Calculations on rock-salt potassium hydride with LDA yield a Poisson's ratio (Hill average) of 0.210, a longitudinal speed of sound in a polycrystal of 4.590 km/s, a transverse speed of sound in a polycrystal of 2.781 km/s and an elastic Debye temperature of 334.9 K.
Calculations on HfPd2Si2 (I4/mmm) with PET-OMAD-S (machine-learned potential) (remark: doubtful: the cell is unstable against strain in DFT) yield a shear modulus (Hill average) of 58.16 GPa, a Young's modulus (Hill average) of 157.1 GPa, an elastic constant C11 of 211.8 GPa, an elastic constant C12 of 149.8 GPa, an elastic constant C13 of 144.3 GPa and an elastic constant C33 of 292.2 GPa.